TASK run on Sc2S2Se [Immm], P substituting for Se, 1 in 7 finished: calculated widest gap near the Fermi level = 1.063 eV, calculated gap between filled and empty levels = 1.063 eV
revM06 run on orthorhombic InS, point defect Re_In, 1 in every 16 substituted (remark: doubtful: the k-points may have missed a band edge, or a crossing of bands) finished: calculated widest gap near the Fermi level = 2.284 eV, calculated gap between filled and empty levels = 2.284 eV; vs measured: undoped InS (orthorhombic, Pnnm): band gap = 2.07 eV (4.2 K)
HSE06 run on Pb8S4Se3Te [P-1], neutral S vacancy (site 2 of 2), 32-atom cell finished: calculated widest gap near the Fermi level = 0.454 eV, calculated gap between filled and empty levels = 0.454 eV
r²SCAN run on Nb₂Cs₅S₄Br₉ [Immm], point defect V_Nb⁰, 40-site supercell finished: calculated widest gap near the Fermi level = 0.677 eV, calculated gap between filled and empty levels = 0.677 eV
HSE06 run on ZrSiO4 [I41/amd] finished: calculated widest gap near the Fermi level = 6.468 eV, calculated gap between filled and empty levels = 6.468 eV; vs measured: band gap = 6.5 eV (body-centred tetragonal, approximate experimental value)
TASK run on CuScCaS₃ [Cmcm], point defect Y_Sc, 1 in every 6 substituted finished: calculated widest gap near the Fermi level = 1.530 eV, calculated gap between filled and empty levels = 1.530 eV
r2SCANh run on CoBaKH₆ [F4̄3m], point defect V_H⁰, 36-site supercell finished: calculated widest gap near the Fermi level = 2.272 eV, calculated gap between filled and empty levels = 2.272 eV, net spin moment of the cell = 1 μB, largest spin moment on one atom = 0.808 μB
r²SCAN run on fluorite CaF₂, point defect Ru_Ca, 1 in every 8 substituted finished: calculated widest gap near the Fermi level = 1.892 eV; vs measured: undoped CaF2 (Fm-3m): band gap = 12.0 eV (298 K)
LC-ωPBE run on Li3As [P63/mmc], neutral As vacancy, 24-atom cell finished: calculated widest gap near the Fermi level = 1.846 eV, calculated gap between filled and empty levels = 0.000 eV
HSE06 run on InBi₃O₆ [R3̄], point defect As_O (4-fold site), 1 in every 24 substituted finished: calculated widest gap near the Fermi level = 1.293 eV, calculated gap between filled and empty levels = 1.203 eV, net spin moment of the cell = 1 μB, largest spin moment on one atom = 0.401 μB
HSE06 run on HgCd₂Se₂Te [Cm] finished: calculated widest gap near the Fermi level = 0.768 eV, calculated gap between filled and empty levels = 0.768 eV
TM run on Zn₇S₆Te [R3m], point defect V_Zn⁰ (site 6 of 7), 42-site supercell finished: calculated widest gap near the Fermi level = 1.019 eV, calculated gap between filled and empty levels = 0.000 eV
HSE06 run on tetragonal YOCl, point defect V_Cl⁰, 24-site supercell finished: calculated widest gap near the Fermi level = 4.045 eV, calculated gap between filled and empty levels = 0.935 eV, net spin moment of the cell = 1 μB, largest spin moment on one atom = 0.063 μB
r²SCAN run on SnGa₄Sb₂Te [I4̄2m], point defect P_Te, 1 in every 4 substituted finished: calculated widest gap near the Fermi level = 0.469 eV, calculated gap between filled and empty levels = 0.000 eV
GW (G₀W₀@r2SCAN) run on MnTiO₄ [P2₁/c] finished: calculated widest gap near the Fermi level = 2.023 eV, calculated gap between filled and empty levels = 2.023 eV
HISS run on orthorhombic ZrCaO₃ [Pnma], point defect Ta_Ca, 25% Ta-doped finished: calculated widest gap near the Fermi level = 3.458 eV, calculated gap between filled and empty levels = 1.478 eV, net spin moment of the cell = 1 μB, largest spin moment on one atom = 0.428 μB
HSE06 run on rhombohedral AlLaO₃, point defect Na_Al, 1 in every 8 substituted finished: calculated widest gap near the Fermi level = 5.220 eV, calculated gap between filled and empty levels = 0.000 eV, net spin moment of the cell = 2 μB, largest spin moment on one atom = 0.151 μB; vs measured: undoped AlLaO3 (perovskite, R-3c): band gap = 5.6 eV
HSE06 run on Sn2GeSi2 [P1] finished: calculated widest gap near the Fermi level = 0.785 eV, calculated gap between filled and empty levels = 0.785 eV
DD-r2SCANH run on Sn₂PbSrO₆ [Imm2], point defect V_Sn⁰, 30-site supercell (remark: doubtful) finished: calculated widest gap near the Fermi level = 1.708 eV
r²SCAN run on CuPN₂ [I4̄2d], point defect Mo_P, 10% Mo-doped finished: calculated widest gap near the Fermi level = 0.818 eV, calculated gap between filled and empty levels = 0.818 eV
DD-r2SCANH run on Zn₂Cd₆SSe₇ [P3m1], point defect V_Se⁰ (site 4 of 7), 48-site supercell finished: calculated widest gap near the Fermi level = 2.155 eV, calculated gap between filled and empty levels = 2.155 eV
HSE06 run on Cu2MoSe4 [I-42m], neutral Mo vacancy, 35-atom cell finished: calculated widest gap near the Fermi level = 0.824 eV, calculated gap between filled and empty levels = 0.042 eV
r²SCAN run on cubic perovskite SrSiO₃, point defect Ir_Si, 25% Ir-doped finished: calculated widest gap near the Fermi level = 2.346 eV, calculated gap between filled and empty levels = 0.000 eV
evGW0@r2SCAN run on Li2NbVSe4 [P-6m2] finished: calculated widest gap near the Fermi level = 0.782 eV, calculated gap between filled and empty levels = 0.782 eV